First-principles data

At the harmonic transition-state theory on RPBE//rev-vdW-DF2 level, O3* dissociation to O2* + O* on PF3/Ru(0001) with 2.9 PF3 species/nm² (1.02 nm² cell) (remark: no saddle was found on the path) shows a log10 of the reactive sticking coefficient at 300 °C, neglecting site blocking by the layer of -1.5.